{"formula": "BaSrF2I2", "sg": "R-3m", "case": "barium-site rubidium, 1 of 4 replaced", "xc": "WC", "remark": "doubtful: the moment doesn't fit the electron count, so bands are partly filled on this k-mesh", "net spin moment of the cell [μB]": 0.555, "largest spin moment on one atom [μB]": 0.043}
{"formula": "NbP", "sg": "I41md", "case": "(110) surface, 8.2 Å film", "xc": "DFT-PBE", "remark": "doubtful: it includes the strain energy of another functional's geometry", "surface energy [J/m2]": 2.2}
{"formula": "Si3CGe2", "sg": "P3m1", "case": "neutral vacancy on the silicon sublattice (next to 4 Ge), supercell size: 24 atoms, reference: pure elements", "xc": "DFT (LDA)", "remark": "doubtful: it includes the strain energy of another functional's geometry", "defect formation energy [eV]": 1.3}
{"formula": "CdHgZn3S5", "sg": "R3m", "case": "(11-20) surface, 5.9 Å film", "xc": "DFT-PBEsol", "ionization energy [eV]": 6.0}
{"formula": "Li8Au4Ga2AsP", "sg": "Pm", "xc": "DFT-PBEsol", "density of states within about 0.4 eV of the Fermi level [states/eV per atom]": 0.229, "energy of mixing from Li4Au2GaAs and Li4Au2GaP in the R3m structure [meV/atom]": 0.565}
{"formula": "orthorhombic perovskite calcium titanate", "case": "(100) facet, 8.2 Å thick film", "xc": "DFT-PBEsol", "mean distance to the nearest neighbour [Å]": 1.956, "distance between the film's outermost nuclei [Å]": 7.270, "shortest distance between two atoms [Å]": 1.755}
{"formula": "PbCd5S5Te", "sg": "Cm", "xc": "DFT-PBE", "energy of formation [eV/atom]": -0.6}
{"formula": "TiSn2S6 (titanium tin sulfide)", "sg": "C2/m", "case": "isolated sheet, 2-layer-thick film", "xc": "PBE+D3(BJ)", "ionization energy [eV]": 6.4}
{"formula": "platinum silicide", "case": "film with its surfaces parallel to the (010) planes, ~7 Å thick, outermost Pt replaced by Ti", "xc": "DFT-PBEsol", "net moment [μB/atom]": 0.0}
{"formula": "BaPtP (barium platinum phosphide)", "sg": "P213", "xc": "DFT-PBEsol", "density of states within about 0.4 eV of the Fermi level [states/eV per atom]": 0.404}
{"formula": "intermetallic Co2AgCu4", "sg": "C2/m", "case": "(100) facet, 5.3 Å thick film", "xc": "vdW-DF-C09", "remark": "doubtful: it includes the strain energy of another functional's geometry", "surface energy [J/m2]": 2.5}
{"formula": "intermetallic NiZnSn2", "sg": "P-3m1", "case": "(10-10) facet, 3.6 Å thick film", "xc": "PET-OMat-S (machine-learned potential)", "surface energy [J/m2]": 0.7}
{"formula": "MnCu2", "sg": "P-3m1", "case": "(0001) surface, 12.5 Å film", "xc": "DFT (LDA)", "remark": "doubtful", "density of states within about 0.2 eV of the Fermi level [states/eV per atom]": 1.144}
{"formula": "cubic SrTiO3", "sg": "Pm-3m", "case": "Nb substituting for Ti, 1 in 7", "xc": "DFT-PBEsol", "remark": "doubtful", "net spin moment of the cell [μB]": 0.172, "largest spin moment on one atom [μB]": 0.023}
{"formula": "ordered Zr0.5Ti0.5O2", "case": "film with its surfaces parallel to the (100) planes, ~8 Å thick", "xc": "PBE+U", "electron affinity [eV]": 3.5}
{"formula": "intermetallic NbAlMo", "sg": "P3m1", "case": "(11-20) facet, 6.8 Å thick film", "xc": "revPBE", "density of states within about 0.2 eV of the Fermi level [states/eV per atom]": 0.797}